RPBE-D3//r2SCAN+rVV10 gives adsorbed SiH3(NiPr2) on amorphous Al2O3 at an OH coverage of 7.2 groups per nm² (molecular adsorption, coverage 0.90 nm⁻²) (remark: not checked against measurements; one small patch, and a learned potential made the glass; the surface is metastable, as it has a lower form) an E_ads (negative for stable adsorption) of -0.96 eV.
RPBE-D3//r2SCAN+rVV10 predicts that W(CO)6 adsorbed on dried amorphous SiO2, with strained, exposed Si and 1.4 free OH per nm² (coverage 0.69 per nm², intact) (remark: the same calculation in r2SCAN+rVV10 missed its lab check; one small patch, and a learned potential made the glass; the surface is metastable, as it has a lower form) has an E_ads (negative for stable adsorption) of -0.60 eV.